Computed values

ScSbSeTe2, 2D slab, -0.5% uniaxial strain along a shortest lattice vector
functional: DFT (PBE)
remark: doubtful
ionization energy: 5.8 eV

Ti3Nb3Al2C4 (P-3m1), +1% biaxial strain in the (0001) plane
functional: DFT (r2SCAN)
DOS within ~0.4 eV of E_F: 0.306 states/eV per atom
energy relative to the unstrained structure: 3.145 meV per atom
average in-plane stress (σ_xx + σ_yy)/2 (tensile > 0): 4.021 GPa

PdHfO3 (R-3)
functional: DFT (r2SCAN)
remark: doubtful: it includes the strain energy of another functional's geometry
E_form: -2.1 eV/atom

rock-salt GaTe (Fm-3m)
functional: DFT (PBE)
DOS within ~0.2 eV of E_F: 0.416 states/eV per atom

AlSc2In2N5 (R3m)
functional: revPBE
m_h* (harmonic average over directions): 0.688 m₀

Ba4HfSnNb2O12 (P4/mmm)
functional: DFT (PBEsol)
E_form: -2.9 eV/atom

Ti2Sn3S10 (C2/m)
functional: PET-MAD-S 1.6+D3(BJ) (machine-learned potential)
cell volume per atom: 22 Å^3/atom

t-HfO2
functional: BLYP
remark: doubtful: it includes the strain energy of another functional's geometry
E_form: -3.7 eV/atom
measured: HfO2 (phase not stated): formation enthalpy = -1113 kJ/mol (298 K)